Calculated properties

According to RPBE//r2SCAN+rVV10, the reaction H* + H* → H2(g) (recombinative desorption) at neighbouring atoms of two dimers in one row (Si-H and Si-H) on otherwise clean Si(001)-(2×1) with one subsurface As atom directly below the reaction site (2.36 nm² cell) (remark: r2SCAN+rVV10 missed its lab check on barriers; a bare dimer is flat rather than buckled in some state; its electronic state is in doubt; the path was followed in a higher electronic state) has an activation barrier of 2.35 eV and a reverse barrier (from the adsorbed products) of 0.14 eV.

According to r2SCAN + Boltzmann transport with a constant mean free path, CaCuIn₂ [Cmcm] (r2SCAN structure, axes a < c < b) (remark: this method missed its lab check) has an ordinary weak-field Hall coefficient at 295 K (negative if electron-like) (field along a) of -3.14 ×10⁻¹⁰ m³/C, an ordinary weak-field Hall coefficient at 295 K (negative if electron-like) (field along b) of 3.23 ×10⁻¹⁰ m³/C, an ordinary weak-field Hall coefficient at 295 K (negative if electron-like) (field along c) of 2.58 ×10⁻¹⁰ m³/C and an ordinary weak-field Hall coefficient at 295 K (negative if electron-like) (averaged over directions) of 0.891 ×10⁻¹⁰ m³/C.